Computed values

Q: What does ωB97M-V//r²SCAN+rVV10 give for the reaction La(acac)2* + F* → La vacancy + LaF(acac)2(g) at a top La atom (originally bonded to 9 F) on LaF3 (0001) (1.33 nm² cell) (remark: not checked against measurements; a state may be metastable)?
A: The desorption energy of the etch product is 5.81 eV.

Q: What does r²SCAN+rVV10 give for the etch step (*N)2SiF2 + HF(g) → (*N)SiF3 + *NH (HF breaking the Si-N back bond, with a neighbouring group of the surface as the proton's relay; once the site has reacted with 1 HF; the site also has a dative bond to *NH) on a-Si3N4 surface model with 4.3 NH2 sites and 4.3 NH sites per nm² (at the Si that starts bonded to F at 1.64, F at 1.68, N at 1.86, N at 1.96 and N at 1.97 Å, whose 1.86 Å bond breaks, 1.16 nm² cell) (remark: this method missed its lab check on barriers; its edge-sharing tetrahedra may be unusually reactive; one patch of a glass that a learned potential made; one site of one small amorphous model; other bonds change too; the surface is metastable, as it has a lower form)?
A: The reverse barrier is 4.37 eV.

Task: estimate the ωB97M-V//ωB97X-D3(BJ) result for ion-pair production in the gas phase (e + GaCl2(OSiH3) → GaCl(OSiH3)⁺ + Cl⁻ + e) (remark: not checked against measurements).
Answer: thermochemical threshold energy at 0 K 8.41 eV

Task: estimate the LAK on r²SCAN geometries result for a Zn atom (bonded to 4 O; 3.74 Å from the defect) at interstitial H (charge -1; as H on metal; nearest metals Zn at 1.6 Å, In at 1.9 Å, In at 3.0 Å, Zn at 3.3 Å and Zn at 3.3 Å) in amorphous 2:2:1 indium-gallium-zinc oxide (remark: such values missed their lab check; a learned potential made the glass; usually not the lowest form at this charge; includes a lasting rearrangement of the glass; the sign means little, as η is near 1).
Answer: quadrupole coupling C_Q of ⁶⁷Zn -20.2 MHz

Task: estimate the transition-state theory on rev-vdW-DF2//r²SCAN+rVV10 result for (1-ethyl-1,4-cyclohexadiene)(ethylbenzene)ruthenium adsorbed on amorphous TiO2 with 4.1 OH per nm² (1.46 nm² cell, gas at 10 Pa) (remark: not checked against measurements; crowded by its periodic images; one patch of a glass that a learned potential made).
Answer: log10 of the equilibrium fractional coverage by the intact molecule, ignoring reactions (250 °C) -3.6

Task: estimate the LDA on r²SCAN+rVV10 geometries result for a free-standing (01-12) film of 8 cation layers cut from α (corundum, R-3c) Al2O3 (indexed on a 4.8 × 4.8 × 13.0 Å cell, 2×2 cell, bare, doped with 1 Y for Al per 97 Å² cell, dopants in the middle layers) (remark: not checked against measurements).
Answer: solution energy (taking up bixbyite Y2O3 and giving off corundum) 2.169 eV per Y and magnitude of the change on doping in the vacuum-level step 0.19 eV

Task: estimate the B2GP-PLYP-D3(BJ)//ωB97X-D3(BJ) result for ion-pair production in the gas phase (e + TaO(OH)3 → Ta(OH)3⁺ + O⁻ + e) (remark: not checked against measurements).
Answer: thermochemical threshold energy at 0 K 13.04 eV

Q: What does LDA on r²SCAN+rVV10 geometries give for a shorted capacitor of polar (Pca21) Hf0.5Zr0.5O2 (001) between B-ended TiB2(0001) electrodes (8 cation planes thick, ordered alloy, AlB2-type TiB2 strained to fit the film, abrupt single-domain model, polarization counted from cubic fluorite) (remark: the same calculation in r2SCAN+rVV10 missed its lab check; includes any change in the interface's bonding)?
A: The change in the electron barrier on polarization switching (pointing away from the electrode minus toward it) is -0.56 eV.

Q: What does r²SCAN+rVV10 give for SiH2I2 adsorbed on methylated amorphous SiO2 (a model of SiOCH), with 2.8 Si-CH3 and 1.4 OH per nm² (1.45 nm² cell) (remark: one patch of a glass that a learned potential made; the slab may have a lower form)?
A: The change in the cell's dipole moment on adsorption (positive if its positive end points outward) is -0.10 e Å, the zero-point correction to the adsorption energy is 0.02 eV and the harmonic entropy of adsorption (250 °C, 1 bar) is -173 J/(mol K).

Task: estimate the r²SCAN on r²SCAN+rVV10 geometries result for an F atom (in HF, which has no bond to the surface; bonded to H; donating an H bond to O) of reacted ClF3 (split into Cl (on Ti), 2 × F (on Ti) and HF (with H from the slab, with no bond to the surface)) on TiN(111) covered by 2/3 ML O + 1/3 ML OH, both on the N sites that continue the bulk lattice (coverage 1.08 per nm²) (remark: an idealized termination; other products may be lower).
Answer: Bader charge of F (ground state) -0.83 e, Bader charge of F (with the core hole, counting its charge) -0.06 e and adsorbate's gain of Bader electrons with the core hole (which overstates the charge transfer) 0.30

Task: estimate the HSE06 on r²SCAN geometries result for a Ga atom (bonded to 4 O at 1.83 to 1.93 Å) in low-density a-InGaZnO4 model with ρ = 5.53 g·cm⁻³ (defect-free, quenched sample 5) (remark: such values missed their lab check; a learned potential made the glass).
Answer: quadrupole coupling C_Q of ⁷¹Ga 15.5 MHz

Q: What does optB88-vdW//r²SCAN+rVV10 give for the reaction AlCl3 → AlCl2* + Cl* at a full inhibitor layer of butanethiol (bound by BuSH → C4H9* + S* + ½ H2; 2.7 per nm²) on W(110) (clean surface) (1.48 nm² cell) (remark: not checked against measurements; an unconfirmed saddle; the inhibitors move aside, over an unknown barrier)?
A: The transition-state energy (relative to the separated reactants) is -1.49 eV and the activation barrier (from the adsorbed state) is 0.32 eV.